{"formula": "SiH₂Cl/NiSi₂(111) (Si termination, CH₂CHCH₂ precoverage 5.2 nm⁻²)", "case": "A = 1.15 nm²", "xc": "rev-vdW-DF2", "remark": "the surface itself rearranges; the layer has a lower arrangement that the search missed; the search may have missed a lower arrangement of the layer", "nearest-neighbour distance from adsorbate Si to surface Si [Å]": 2.33, "max. Si-H bond length (adsorbate) [Å]": 1.49, "d(Si–Cl) in the adsorbate [Å]": 2.12}
{"formula": "SiHI₂ adsorbed on the I-precovered (5.6 nm⁻²), Si-terminated (112) surface of tetragonal MoSi₂", "case": "A = 1.24 nm²", "xc": "rev-vdW-DF2", "remark": "the surface itself rearranges; the layer rearranges into a higher form than its reference, and a lower one may exist; the search may have missed a lower arrangement of the layer", "nearest-neighbour distance from adsorbate Si to surface Si [Å]": 2.39, "d(I–Si) in the adsorbate [Å]": 2.48, "d(Si–H) in the adsorbate [Å]": 1.50}
{"formula": "SiH₃SiH₂SiH₂/NbSi₂(101̄2) (Si termination, N(CH₃)₂ precoverage 3.9 nm⁻²)", "case": "A = 1.53 nm²", "xc": "rev-vdW-DF2", "remark": "the layer rearranges into a higher form than its reference, and a lower one may exist; an adsorbate has partly split; an adsorbed state may be short-lived", "nearest-neighbour distance from adsorbate Si to surface Si [Å]": 2.35, "smallest bond length between Si of the adsorbate and Nb of the surface [Å]": 2.66, "smallest bond length between H of the adsorbate and Nb of the surface [Å]": 1.88, "max. Si-H bond length (adsorbate) [Å]": 1.74, "maximum Si-Si bond length within the adsorbate [Å]": 2.82}
{"formula": "SiF₂N(CH₃)₂ adsorbed on a Si-terminated ZrSi₂(021) slab (axes c < a < b)", "xc": "rev-vdW-DF2", "nearest-neighbour distance from adsorbate Si to surface Si [Å]": 2.32, "smallest bond length between Si of the adsorbate and Zr of the surface [Å]": 3.36, "smallest bond length between F of the adsorbate and Zr of the surface [Å]": 2.57, "d(C–N) in the adsorbate [Å]": 1.46, "d(N–Si) in the adsorbate [Å]": 1.70, "max. Si-F bond length (adsorbate) [Å]": 1.65}